DFT results

| formula | case | method | remark | result |
|---|---|---|---|---|
| GaN, layered hexagonal, buckling suppressed by constraint, cation-site dopants Li (8.33%) and P (8.33%) | stress-free, Ga40Li4P4N48 SQS supercell, one configuration | r2SCAN+rVV10 | not checked against measurements | lattice constant a 3.287 Å; lattice constant c 4.605 Å |
| zb-Al0.75Sc0.25N:Ca,Si with Ca on 2.08% and Si on 2.08% of cation sites | stress-free, Al34Sc12SiCaN48 SQS supercell, one configuration | DFT (PBEsol) | not checked against measurements | lattice constant a 4.507 Å |